First-principles data

## zinc blende gallium phosphide, N–Si complex (NP–SiGa), charge 0, C3v symmetry, atom: the defect's N, with 1 Si and 3 Ga as neighbours
r2SCAN results
largest wavenumber from the one-atom partial Hessian (rest of the lattice frozen): 481 cm⁻¹
single-atom vibrational frequency along the axis of intermediate stiffness with all other atoms frozen: 363 cm⁻¹
single-atom vibrational frequency in the softest direction with all other atoms frozen: 362 cm⁻¹

## wurtzite AlN (P63mc), Be on Al's site next to Hf on Al's site, charge +1, C1 symmetry, atom: the defect's Be, with 3 N as neighbours
RPBE at r²SCAN's lattice results
largest wavenumber from the one-atom partial Hessian (rest of the lattice frozen): 686 cm⁻¹

## 4H-silicon carbide, P atom occupying a C lattice site complexed with a vanadium atom occupying a Si lattice site, 4H polytype, charge 0, C3v symmetry, atom: the defect's P, with 3 Si and 1 V as neighbours
PBEsol at r²SCAN's lattice results
largest wavenumber from the one-atom partial Hessian (rest of the lattice frozen): 437 cm⁻¹

## bixbyite indium oxide (Ia-3), Si–O complex (Si_In–O_i), charge +1, C1 symmetry, atom: the defect's O, with 1 O and 1 Si as neighbours
r2SCAN results
largest wavenumber from the one-atom partial Hessian (rest of the lattice frozen): 751 cm⁻¹
single-atom vibrational frequency along the axis of intermediate stiffness with all other atoms frozen: 510 cm⁻¹
single-atom vibrational frequency in the softest direction with all other atoms frozen: 269 cm⁻¹

## zinc blende boron nitride, S–Si complex (SN–SiB), charge 0, Cs symmetry, atom: the defect's Si, with 3 N, 1 B and 1 S as neighbours
PBEsol at r²SCAN's lattice results
remark: may depend on the cell's size and k-points
largest wavenumber from the one-atom partial Hessian (rest of the lattice frozen): 686 cm⁻¹

## wurtzite GaN (P63mc), B on Ga's site next to interstitial Be, charge +2, Cs symmetry, atom: the defect's Be, with 4 N, 1 B and 3 Ga as neighbours
r2SCAN results
largest wavenumber from the one-atom partial Hessian (rest of the lattice frozen): 736 cm⁻¹
single-atom vibrational frequency along the axis of intermediate stiffness with all other atoms frozen: 662 cm⁻¹
single-atom vibrational frequency in the softest direction with all other atoms frozen: 428 cm⁻¹

## zinc blende aluminum arsenide (F-43m), vacancy–H complex (v_As–H_i), charge +2, C3v symmetry, atom: the defect's H, with 1 Al as neighbours
r2SCAN results
largest wavenumber from the one-atom partial Hessian (rest of the lattice frozen): 1511 cm⁻¹
single-atom vibrational frequency along the axis of intermediate stiffness with all other atoms frozen: 522 cm⁻¹
single-atom vibrational frequency in the softest direction with all other atoms frozen: 519 cm⁻¹

## m-zirconia, Ca–N complex (CaZr–NO), charge +1, at a 3-fold site of O, C1 symmetry, atom: the defect's N, with 1 O, 2 Zr and 1 Ca as neighbours
r2SCAN results
largest wavenumber from the one-atom partial Hessian (rest of the lattice frozen): 1062 cm⁻¹
single-atom vibrational frequency along the axis of intermediate stiffness with all other atoms frozen: 376 cm⁻¹
single-atom vibrational frequency in the softest direction with all other atoms frozen: 343 cm⁻¹

## ferroelectric orthorhombic hafnium oxide, Si–O complex (Si_Hf–O_i), charge -2, at a 3-fold site of O, C1 symmetry, atom: the defect's O, with 1 Si, 2 Hf and 6 O as neighbours
r2SCAN results
largest wavenumber from the one-atom partial Hessian (rest of the lattice frozen): 735 cm⁻¹
single-atom vibrational frequency along the axis of intermediate stiffness with all other atoms frozen: 562 cm⁻¹
single-atom vibrational frequency in the softest direction with all other atoms frozen: 348 cm⁻¹

## cubic yttrium oxide (Ia-3), native O interstitial (O_i), charge +1, C1 symmetry, atom: the defect's O, with 1 O and 3 Y as neighbours
r2SCAN results
largest wavenumber from the one-atom partial Hessian (rest of the lattice frozen): 773 cm⁻¹
single-atom vibrational frequency along the axis of intermediate stiffness with all other atoms frozen: 430 cm⁻¹
single-atom vibrational frequency in the softest direction with all other atoms frozen: 131 cm⁻¹

## anatase titanium dioxide, F–N complex (FO–NO), charge 0, Cs symmetry, atom: the defect's N, with 3 Ti as neighbours
PBEsol at r²SCAN's lattice results
largest wavenumber from the one-atom partial Hessian (rest of the lattice frozen): 739 cm⁻¹

## ordered Hf0.5Zr0.5O2 (Pc), La–H complex (La_Hf–H_i), polar orthorhombic phase, Hf and Zr in alternate (001) planes, charge -2, C1 symmetry, atom: the defect's H, with 1 Zr, 1 Hf, 5 O and 1 La as neighbours
r2SCAN results
largest wavenumber from the one-atom partial Hessian (rest of the lattice frozen): 1461 cm⁻¹
single-atom vibrational frequency along the axis of intermediate stiffness with all other atoms frozen: 1129 cm⁻¹
single-atom vibrational frequency in the softest direction with all other atoms frozen: 1105 cm⁻¹